formula, symmetry, functional, result
CaAg₄Au₈, "I4/mmm, no. 139", r2SCAN meta-GGA, states at Fermi level with spin-orbit coupling 0.25 per eV per atom
U₂VS₆, "P2₁/c, no. 14", r2SCAN meta-GGA, states at Fermi level with spin-orbit coupling 0.61 per eV per atom
LaAu8Bi3, R3m, r2SCAN meta-GGA, states at Fermi level with spin-orbit coupling 0.30 per eV per atom
CrNi₁₅Sb₄, "P4/mmm, no. 123", r2SCAN meta-GGA, states at Fermi level with spin-orbit coupling 0.75 per eV per atom
NbMnSn4, P6222, r2SCAN meta-GGA, states at Fermi level with spin-orbit coupling 0.51 per eV per atom
Ca₃Sb₂F, "Pnma, no. 62", r2SCAN+rVV10, states at Fermi level with spin-orbit coupling 0.16 per eV per atom
SrMnIrAs₂, "I4̄m2, no. 119", r2SCAN meta-GGA, states at Fermi level with spin-orbit coupling 0.46 per eV per atom
Sc₆SnSe₅, "C2/m, no. 12", r2SCAN meta-GGA, states at Fermi level with spin-orbit coupling 0.52 per eV per atom
Ca₄CuAu, "C2/c, no. 15", r2SCAN meta-GGA, states at Fermi level with spin-orbit coupling 0.69 per eV per atom
sodium zinc antimonide, "P4/nmm, no. 129", r2SCAN meta-GGA, states at Fermi level with spin-orbit coupling 0.08 per eV per atom
RhPt4B3, Cc, r2SCAN meta-GGA, states at Fermi level with spin-orbit coupling 0.31 per eV per atom; cohesive energy with spin-orbit coupling 5.78 eV/atom
Cs₂AgAuCl₆, "Fm3̄m, no. 225", r2SCAN+rVV10, states at Fermi level with spin-orbit coupling 0.24 per eV per atom
Rh3PdSn2, Cmmm, r2SCAN meta-GGA, states at Fermi level with spin-orbit coupling 0.58 per eV per atom
LaPtSiN, P4/nmm, r2SCAN meta-GGA, states at Fermi level with spin-orbit coupling 0.37 per eV per atom; cohesive energy with spin-orbit coupling 5.97 eV/atom
V3W2Si3, Ibam, r2SCAN meta-GGA, states at Fermi level with spin-orbit coupling 0.65 per eV per atom; cohesive energy with spin-orbit coupling 5.85 eV/atom
V₄AuAl₃, "Immm, no. 71", r2SCAN meta-GGA, states at Fermi level with spin-orbit coupling 0.56 per eV per atom